GaNaS2 (#187), using the InGaS2 cell parameters
functional: r²SCAN+D3(BJ)
average nearest-neighbor distance: 2.451 Å
average Na-site bond length (4 nearest neighbors): 2.727 Å